First-principles data

Formula  Symmetry  System  Theory  Remark  Result
hydroxylated monoclinic HfO2(001), with 7.6 bridging OH per nm²  -  N atom (in C8H25HfN4; bonded to H, 2 C and Hf; donating an H bond to O) of reacted Hf(NMe2)4 (turned into C8H25HfN4 (with H from the slab, on Hf and O)), coverage 0.95 per nm²  HSE06 ΔSCF on r²SCAN+rVV10 geometries  its lab check passed, but had no case like this; other products may be lower  N 1s XPS binding energy referred to the vacuum level of the surface before adsorption and calibrated to a single measured peak 404.82 eV
amorphous InGaZnO4 (cooled at 3 K/ps)  -  H atom (neighbours Zn at 1.73 Å (which has 3 O), Ga at 1.78 Å (4 O); nearest O at 2.46 and 2.49 Å) at interstitial H (charge -1; as H on metal; nearest metals Zn at 1.7 Å, Ga at 1.8 Å, Ga at 3.0 Å, Zn at 3.3 Å and Ga at 3.3 Å)  HSE06 on r²SCAN geometries  such values missed their lab check, which had only other elements; a learned potential made the glass; usually not the lowest form at this charge; includes a lasting rearrangement of the glass  NQCC C_Q for ²H 0.065 MHz; electric field gradient asymmetry parameter 0.21
gaseous GeH(OH)2⁺  -  singlet, cation of: hydridodihydroxogermanium  ωB97X-D3(BJ)  -  distance between the central Ge atom and a coordinating H atom 1.509 Å; distance between the central Ge atom and a coordinating O atom 1.699 Å; smallest angle between Ge–H and Ge–O bonds at the same Ge atom 118 deg; maximum H–Ge–O valence angle 127 deg; angle subtended at Ge by two O atoms 114 deg
gas-phase reaction Al(CH3CH(CH2)CH3)Cl2 → AlHCl2 + CH3C(CH2)CH3  -  -  CCSD(T)//PBE0-D3(BJ)  the same calculation in ωB97M-V missed its lab check on main-group barriers  enthalpy of activation at 298 K for a single step 123.6 kJ/mol
a-SiO₂ with a surface OH coverage of 4.1 per nm²  -  reaction O-[C4H12NSi]* + Hf(OiPr)4 → O-Hf(OiPr)3* + [C4H12NSi]OiPr (Hf(OiPr)4 = tetraisopropoxohafnium) at a full inhibitor layer of bis(dimethylamino)dimethylsilane (bound by SiMe2(NMe2)2 + H* → SiC4H12N* + C2H7N; 2.1 per nm²), 1.45 nm² supercell, gas pressure 10 Pa  transition-state theory on ωB97M-V//r²SCAN+rVV10  not checked against measurements; an unconfirmed saddle; one patch of a glass that a learned potential made; the slab has a lower form; with estimated vibrations  log10 k_fwd (k_fwd in s⁻¹, adsorbed reactant) at 250 °C -1.3
amorphous organosilica (SiCOH) with a quarter of its siloxane linkages replaced by Si-CH₂-Si (represented by Si₃₂C₁₆O₄₈H₃₂)  -  reaction Si-O + H2O → Si-OH + H-O of one molecule with one Si-O bond, at one 1.62 Å bond picked for a low product, with the attacked Si bonded to 4 O, and the leaving O to 2 Si at an angle of 162° to the bond, at the transition state  r²SCAN+rVV10  the glass is a bond-switching model  imaginary-mode wavenumber with the rest of the host held rigid 467 1/cm; distance of the departing oxygen atom from the attacked silicon atom 1.91 Å; distance from the molecule-derived O to the attacked Si site 1.83 Å; O(molecule)–H(transferred) distance 1.33 Å; r(leaving O···transferred H) 1.11 Å
gaseous AlBr2I⁺  -  doublet, cation of: dibromoiodoaluminium  ωB97X-D3(BJ)  -  Al Hirshfeld charge 0.55 e; least positive Hirshfeld partial charge among the bromine atoms 0.01 e; highest q_Hirshfeld among the Br atoms 0.07 e; I Hirshfeld charge 0.37 e; Hirshfeld spin population on the Al atom 0.01; lowest Hirshfeld spin population on a single Br atom 0.00
Pd₂In₃  P3̄m1  relaxed using the r2SCAN functional  r²SCAN + Boltzmann transport with a constant mean free path  this method missed its lab check  ordinary Hall coefficient R_0 at 295 K in a weak field parallel to a (negative for electron-like carriers) 2.27 ×10⁻¹⁰ m³/C; initial slope dρ_H/dB of the ordinary Hall resistivity at 295 K for B ∥ c (negative if electron-like) 2.77 ×10⁻¹⁰ m³/C; direction-averaged ordinary low-field Hall coefficient R_H at 295 K (negative for electrons) 2.44 ×10⁻¹⁰ m³/C
amorphous LaAlO3  -  reaction La-O + H2O → La-OH + H-O of one molecule with one La-O bond, at one 2.5 Å bond picked as typical, with the attacked La bonded to 8 O, and the leaving O to 1 Al and 3 La at angles of 92°, 98° and 104° to the bond  r²SCAN+rVV10  a learned potential made the glass; other bonds change too  ZPE(pre-reaction complex) − ZPE(free molecule) − ZPE(empty glass) 0.11 eV
gaseous TeHI⁻  -  doublet, anion of: hydridoiodotellurium  ωB97X-D3(BJ)  -  Te Hirshfeld charge -0.37 e; H Hirshfeld charge -0.04 e; I Hirshfeld charge -0.59 e; Hirshfeld spin population on the Te atom 0.63; Hirshfeld spin population on the H atom 0.01; Hirshfeld spin population on the I atom 0.36
β-Ga₂O₃  C2/m  Ga-site Li, 4-fold O-coordinated Ga site, mean distance 1.84 Å, total magnetic moment 2 μB for q = 0 and 1 μB for q = -1  DFT (r2SCAN)  this method missed its lab check  (0/-) defect level above the top of the valence band 0.61 eV; (0/-) defect level below the bottom of the conduction band 2.41 eV
wurtzite AlN with Mg on 25% of the cation sites and Zr on 25% of the cation sites  -  stress-free, one quasi-random Al24Mg12Zr12N48 cell  hybrid DFT (HSE06)  -  open-circuit longitudinal sound velocity along the c axis 7.76 km/s
TiSi(001)  Pnma  outer planes as cut: Ti/Si/Si/Ti at depths of 0.0/0.1/1.1/1.2 Å, axes: 6.5 × 3.6 × 5.0 Å  rev-vdW-DF2  not checked against measurements  surface energy γ 2.11 J m-2
the aqueous cleavage of the Si-O bond of Si(CH3)3-OSi(OH)3 (a cluster model of a silylated oxide or low-k film) by HO2⁻ (keeping its O-O bond)  -  3 further explicit waters, etchant at 1 mol/L, associative path  ωB97M-V/SMD//B3LYP-D4  this method missed its lab check; in ωB97M-V/SMD it lies below a neighboring minimum, so is no barrier from that side  first transition-state free energy referenced to the reactants at infinite separation (silicon–oxygen bond formation, 25 °C) 47.0 kJ/mol
one Cr atom on free-standing graphene with a six-atom hole (one ring) whose 6 rim atoms are replaced by O  -  -  RPBE on r²SCAN+rVV10 geometries  the same calculation in r2SCAN+rVV10 missed its lab check  binding strength at the deepest site, measured from the isolated atom (positive if bound) 0.85 eV; most favourable site energy, adatom on the perfect sheet taken as zero -0.89 eV
gas-phase reaction ScCl2Br → ScCl2 + Br  -  -  a collision-limit estimate on CCSD(T)//PBE0-D3(BJ)  not checked against measurements  log10(k∞,max/s⁻¹) at 200 °C -31.8; log10(k∞,max/s⁻¹) at 300 °C -23.3; log10(k∞,max/s⁻¹) at 400 °C -17.4
isolated Mo atom on substrate-free 1T-PtSe₂ single layer with a cross-layer Se vacancy pair on nearest-neighbour top and bottom sites  -  in its adsorbed configuration  r²SCAN+rVV10  this method missed its lab check  out-of-plane distance from the centre plane of the sheet 1.25 Å
Ge segregant at the N-terminated Cu(111)/TiN(111) coincidence interface  -  interfacial solute density of one atom per 0.66 nm², 4:3 surface cells in coincidence at 30°, TiN side strained by -2.4% and -2.4%  RPBE  the same calculation in r2SCAN missed its lab check; an idealized interface, with no sites tried inside the TiN  solute-induced change in the work of separation per solute atom in the Rice-Wang model, solute on the TiN side after fracture (negative = embrittling) -1.39 eV
TiCl₃ on (131)-oriented C54 TiSi₂ with a mixed Si/Ti terminating layer (crystal axes chosen so that a < b < c)  -  -  rev-vdW-DF2  -  shortest Ti–Si bond length between adsorbate and surface 2.59 Å; shortest Ti(adsorbate)–Ti(surface) bond length 3.16 Å; shortest Cl–Ti bond length between adsorbate and surface 2.38 Å; longest Ti-Cl bond length in the adsorbate 2.38 Å
pseudomorphic Co film on Ir(110)  -  1 monolayer  r²SCAN+rVV10  -  WF 4.55 eV; shortest distance between the first layer and substrate Ir atoms 2.49 Å; mean Bader charge per first-layer atom 0.42 e; abs(m_s) per atom in the topmost layer, Hirshfeld partitioning 2.15 μB; top-layer ε_d relative to E_F -1.70 eV
aqueous Si(CH₃)₂(NH₂)-NHSiH₃ + HF + H₃O⁺ reaction (Si–N cleavage, SiCN cluster model)  -  reactants plus 3 explicit H2O, preformed etchant complex conc. 1 M, associative mechanism  ωB97M-V/C-PCM//B3LYP-D4  this method missed its lab check; the change with temperature is unreliable; ωB97M-V's Si-N barriers are far below those from measured etch rates  log10(k_Eyring/s⁻¹) per bond at 80 °C with 1 mol/L pre-associated etchant 7.9
molybdenite (MoS₂)  P6₃/mmc  Fe interstitial  hybrid DFT (HSE06)  -  nearest-neighbour distance d_NN of Fe (neighbour: S), charge +2 2.44 Å; nearest-neighbour distance d_NN of Fe (neighbour: S), charge +1 2.17 Å; nearest-neighbour distance d_NN of Fe (neighbour: S), charge 0 2.17 Å
the reaction Ni(EtCp)* + H* → Ni* + EtCpH* on Ni(111)  -  EtCpH: 1-ethylcyclopentadiene  RPBE//rev-vdW-DF2  this method puts whole depositions too far uphill  energy change of the surface reaction, each species adsorbed on its own 1.48 eV
a shorted capacitor of tetragonal (P4mm) PbTiO3 (001) between Ag(001) electrodes  -  17 cation planes thick, ending in PbO, fcc Ag strained to fit the film, abrupt single-domain model  LDA on r²SCAN+rVV10 geometries  the same calculation in HSE06 missed its lab check; the electrode is strained by up to 5.0%; sensitive to the k-mesh; a band edge is near the Fermi level in r2SCAN+rVV10, so carriers may spill into the film  electron injection barrier at the electrode from which the polarization points away 1.30 eV; n-type Schottky barrier with polarisation pointing towards the interface -0.03 eV; E_F − E_V at the interface that the polarisation points away from 0.26 eV; hole Schottky barrier height with polarization pointing toward the interface 1.59 eV
Sc-site Mo at the [001] symmetric tilt Σ5 (210) boundary in the L1₂ intermetallic Al₃Sc  -  1 solute atom per 1.12 nm²  DFT (r2SCAN)  not checked against measurements  Rice-Wang change in work of separation per solute atom, solute at its most stable site on either fracture surface (negative if embrittling) -0.24 eV; change in work of separation per unit area (solute at its most stable site on either fracture surface) -0.03 J m-2; FS segregation energy of the solute from a substitutional site in bulk Al₃Sc, minimum-energy site on either fracture surface (negative = bound) -0.66 eV
Y₅Ru₂  C2/c  relaxed using the r2SCAN functional, b the shortest axis and a the longest  HSE06 + Boltzmann transport with a constant relaxation time  the same calculation in r2SCAN missed its lab check on Hall coefficients for a constant mean free path  direction-averaged ordinary low-field Hall coefficient R_H at 295 K (negative for electrons) -13.1 ×10⁻¹⁰ m³/C
the gas-phase dissociative ionization e⁻ + MnOBr → MnBr + O⁺ + 2 e⁻  -  -  CCSD(T)//ωB97X-D3(BJ)  not checked against measurements  thermodynamic threshold (T = 0 K) 17.44 eV
amorphous 3:1:2 indium-gallium-zinc oxide  -  In atom (with a share of the trapped electrons; neighbours O at 2.09, 2.17, 2.31, 2.42 and 2.45 Å; nearest metal In at 3.03 Å; 1.65 Å from the defect) at an O vacancy (charge 0; the missing O was bonded to 2 In and 1 Ga; nearest metals In at 1.5 Å, In at 1.6 Å, Ga at 2.9 Å, Ga at 3.1 Å and In at 3.4 Å)  HSE06 ΔSCF on r²SCAN geometries  not checked against measurements; a learned potential made the glass; it may ionize in a larger cell; includes a lasting rearrangement of the glass  E_B(In 3d) − ⟨E_B(In 3d, defect-free film)⟩ -0.37 eV
0°-aligned WS₂ bilayer undergoing interlayer slip from AbA-BcB to AbA-CaC stacking  -  ε_biaxial = +1%, registry given bottom first, anions in caps  r²SCAN+rVV10  this method missed its lab check  width of a shear domain wall in the Frenkel–Kontorova model 4.36 nm
PF₃⁻ formation via Ag atom loss upon electron attachment to gas-phase Ag(PF₃)  -  -  B2GP-PLYP-D3(BJ)//ωB97X-D3(BJ)  not checked against measurements  thermodynamic threshold (T = 0 K) 0.44 eV
H/Al₀.₂₅Ga₀.₇₅N(0001)  -  reaction Mg(C5H5)2(g) + H* → MgC5H5* + C5H6(g) (exchange with a surface group; the molecule's C atom bonds to the surface group's H atom, and the rest of the molecule stays on the surface) at a surface Ga atom, H on 3 of every 4 surface atoms, 1.04 nm² slab cell  r²SCAN+rVV10  one random arrangement of the alloy; other bonds change too  ZPE contribution to the overall reaction energy, with reactants and products both at infinite separation 0.04 eV
BaTiO₃ perovskite  -  biaxially strained (001) film, ε = -3%, space group P4mm, pseudo-cubic frame with a ≤ b  r²SCAN+rVV10  this method missed its lab check; the cell is polar, so this may be a frozen ferroelectric's response; r2SCAN+rVV10 missed a lab check of how strain shifts anatase's soft mode  polar soft-mode frequency ω_SM along a 164 1/cm; soft phonon frequency for polarization along b 164 1/cm; soft-mode frequency along the c axis 173 1/cm; relative contribution of the soft mode to the lattice dielectric constant along a 0.91; soft-mode fraction of the ionic dielectric constant along b 0.91; fractional soft-mode contribution to ε_ion along c 0.48